Simulation summary

| compound | space group | system | functional | remark | result |
|---|---|---|---|---|---|
| rhombohedral Ca1 Rh1 Si1 Sr1 | R3m | - | r2SCAN+rVV10 | - | lightness (L*) 78; CIELAB a* (+ red, − green) 15; b* value 7; C*$_{ab}$ 16 |
| K2ZnSiTe4 | I-42m | - | r2SCAN+rVV10 | - | tellurium 5s band centre (filled states only, valence band top at zero) -10.36 eV; Te 5p orbital occupancy per atom 4.7; tellurium 5p band centre (filled states only, valence band top at zero) -1.75 eV |
| MoRh2Pt4 | C2/m | - | r2SCAN | - | ħω_p 4.25 eV; rms electron group velocity at E$_{F}$ 3.53 ×10⁵ m/s; product of resistivity and mean free path 10.8 ×10⁻¹⁶ Ω m²; plasma frequency along the direction where it is lowest 3.99 eV; largest principal value of ω$_{p}$ 4.50 eV; best-axis ρλ 9.85 ×10⁻¹⁶ Ω m² |
| hexagonal Br2 H1 Pa1 | P6$_{3}$/mmc | - | r2SCAN+rVV10 | - | imaginary part of the dielectric constant due to interband transitions at 0.5 eV 8.9; imaginary part of the dielectric constant due to interband transitions at 0.75 eV 8.8; imaginary part of the dielectric constant due to interband transitions at 1 eV 14; imaginary part of the dielectric constant due to interband transitions at 1.25 eV 7.1; imaginary part of the dielectric constant due to interband transitions at 1.5 eV 2.2; imaginary part of the dielectric constant due to interband transitions at 2 eV 1.2 |
| orthorhombic Bi4 Eu1 Sr1 | Amm2 | - | r2SCAN+rVV10 | - | modulus of the Eu atomic spin moment with SO coupling 6.84 μ_B |
| rhombohedral Bi4 S3 Te3 | R3m | - | r2SCAN+rVV10 | - | formation energy per atom -0.35 eV atom⁻¹ |
| LaRhBN | P4/nmm | - | r2SCAN | - | rigidity modulus 73.0 GPa; Young's modulus 192 GPa; Poisson's ratio 0.32; ρ$_{calc}$ 7.87 g/cm³; bulk modulus 173 GPa; universal anisotropy factor A$_{U}$ 0.36 |
| Zr2SnGeTe2 | P-4m2 | 119Sn Mössbauer spectrum | r2SCAN | - | chemical isomer shift of tin relative to SnO$_{2}$ or CaSnO$_{3}$ 1.87 mm/s; quadrupole splitting (QS) at the Sn site 1.98 mm/s; principal component of the electric field gradient at the tin site -23.9 ×10²¹ V/m²; tin electric field gradient (EFG) asymmetry parameter 0.00 |
| tetragonal Fe1 Ni2 Pt1 | I$\bar{4}$m2 | - | r2SCAN | - | formation energy per atom -0.21 eV atom⁻¹ |
| orthorhombic strontium sulfite (SrSO$_{3}$) | Pnma | - | r2SCAN | - | pressure coefficient of the band gap dE_g/dP -2.9 meV/GPa; calculated V(dE_g/dV) 0.18 eV; calculated derivative of the smallest direct gap with respect to ln V -0.10 eV; bulk modulus 61.6 GPa |
| NbNi9As2 | P4/mmm | - | r2SCAN | - | atomic volume 11.6 Å³ per atom |
| Gd5Ru19P12 | P-62m | - | r2SCAN | - | Gd 5d partial density of states at the Fermi level per eV per Gd atom 0.36; Gd 4f partial density of states at the Fermi level per eV per Gd atom 0.030; Ru 4d partial density of states at the Fermi level per eV per Ru atom 0.58; P 3p partial density of states at the Fermi level per eV per P atom 0.12 |
| TaZn16 | Cmcm | - | r2SCAN | - | principal component of the electric field gradient at the tantalum site -2.83 ×10²¹ V/m²; tantalum electric field gradient (EFG) asymmetry parameter 0.35; magnitude of e²qQ/h at the Ta site 217 MHz; frequency of the uppermost Ta NQR line 45.9 MHz |
| triclinic Co1 Cu1 La3 | P$\bar{1}$ | - | r2SCAN | - | rigidity modulus 10.3 GPa; Young's modulus 28.4 GPa; Poisson's ratio 0.38; ρ$_{calc}$ 6.58 g/cm³; bulk modulus 36.6 GPa; universal anisotropy factor A$_{U}$ 3.2 |
| rhombohedral Rb2 S6 Ta1 U1 | R$\bar{3}$m | - | r2SCAN+rVV10 | - | m$_{e}$* (∥ ab) 4.8 m_e |
| TiTa2B2 | P4/mbm | - | r2SCAN | - | lightness (L*) 77; CIELAB a* (+ red, − green) -1; b* value 2; C*$_{ab}$ 3 |
| monoclinic zirconium phosphate sulfate (Zr$_{2}$(PO$_{4}$)$_{2}$(SO$_{4}$)) | Pc | - | r2SCAN | - | nearest-neighbour S–O distance 1.46 Å; nearest-neighbour P–O distance 1.52 Å; nearest-neighbour Zr–O distance 1.99 Å |
| cubic Cr1 Mn1 Nb1 V1 | F$\bar{4}$3m | - | r2SCAN | - | local magnetic moment on Nb -0.49 μ_B; local magnetic moment on V -1.53 μ_B; local magnetic moment on Cr 1.46 μ_B; local magnetic moment on Mn 1.70 μ_B |
| orthorhombic Dy1 Np1 Po4 | Imm2 | - | HSE06 | 4f levels left out | calculated energy gap 0.00 eV |
| half-Heusler HfCoBi | - | - | r2SCAN | - | nearest-neighbour Co–Bi distance 2.66 Å; nearest-neighbour Hf–Co distance 2.66 Å |
| K2Fe(SO4)2·2H2O | P-1 | - | r2SCAN+U | - | largest local spin moment inside an integration sphere 3.50 μ_B |
| tetragonal Cd1 Hg4 Se5 | I$\bar{4}$m2 | - | r2SCAN+rVV10 | - | lightness (L*) 64; CIELAB a* (+ red, − green) -5; b* value 1; C*$_{ab}$ 5 |
| triclinic Au1 Br6 Tl1 | P$\bar{1}$ | - | r2SCAN+rVV10 | - | Tl 6s orbital occupancy per atom 1.2; thallium 6s band centre (filled states only, valence band top at zero) -5.71 eV; Tl 6p orbital occupancy per atom 1.4; Au 5d orbital occupancy per atom 9.2; gold 5d band centre (filled states only, valence band top at zero) -3.73 eV; Br 4p orbital occupancy per atom 5.2 |
| tetragonal zinc nitride fluoride (Zn$_{2}$NF) | I$\bar{4}$2d | - | r2SCAN | - | m*$_{DOS}$ (electrons) 0.22 m_e; effective density of states in the conduction band at 300 K 2.6e+18 per cm³; E$_{CB2}$ − E$_{CB1}$ 3.30 eV; m$_{h}$* 2.7 m_e; hole DOS effective mass 11 m_e; valence band effective density of states N$_{v}$ at 300 K 8.8e+20 per cm³ |